Calculated properties

According to PBEsol, a (110) film of InSb (about 12 Å thick, with N for the outermost Sb) (remark: doubtful) has a DOS within ~0.2 eV of EF of 0.417 states/eV per atom.
According to PBE+rVV10L, BeGeAs2 [R3m] has a DOS within ~0.2 eV of EF of 0.055 states/eV per atom.
At the r²SCAN level, the (101) surface of SrNi2Ge2 [I4/mmm] (11.5 Å film) shows a DOS within ~0.2 eV of EF of 0.623 states/eV per atom.
At the PBE level, Hf₂ZrCN₂ [I4/mmm] shows a DOS within ~0.2 eV of EF of 0.252 states/eV per atom.